Computed values

Fe2PAsSe6 (Cm)
functional: TPSS
D(E) averaged from about 0.2 eV below to about 0.2 eV above E_F: 0.618 states/eV per atom

TiGeSi2O8 (Immm)
functional: r2SCAN
calculated band gap: 2.1 eV

TaSiC2 (Pm)
functional: PET-OMat-S (machine-learned potential)
E_form: 0.1 eV atom⁻¹

TiGeO4 (F-43m)
functional: rigid-ion Morse (force field)
volume per atom: 22 Å3/atom

Na2TaNbO6 (P4/mmm)
functional: HSE06@PBE
calculated direct band gap: 3.924 eV

CuGeO2 (P4/nmm)
functional: PBEsol
D(E) averaged from about 0.2 eV below to about 0.2 eV above E_F: 0.278 states/eV per atom

MgGe2Sn3O6 (P4mm)
functional: rev-vdW-DF2
E_form: -1.5 eV atom⁻¹

ZrSSe, two-dimensional crystal
functional: LDA (VWN)
calculated direct band gap: 1.058 eV

α-quartz SiO2
functional: non-SCC DFTB (tight binding)
total-energy difference E − E_P213: -8.39 meV/atom

PtPbCSn (P3m1)
functional: PBEsol
remark: doubtful: it includes the strain energy of another functional's geometry
E_form: 0.8 eV atom⁻¹

TiNbS4 (P21/c)
functional: PET-OMat-S (machine-learned potential)
B_0: 68 GPa

CdHg4S5 (R3m)
functional: Stillinger-Weber (force field)
volume per atom: 25 Å3/atom

RuCo3PdSi10 (Cm), pressure: 12 GPa
functional: r2SCAN
volume per atom: 13 Å3/atom

GeSiCSn (P3m1)
functional: PBE
D(E) averaged from about 0.2 eV below to about 0.2 eV above E_F: 0.061 states/eV per atom

CSn9 (I-4)
functional: r2SCAN
E_form: 0.2 eV atom⁻¹

WSSe, two-dimensional crystal
functional: PBE0@PBE
remark: doubtful
CBM depth below vacuum: 3.2 eV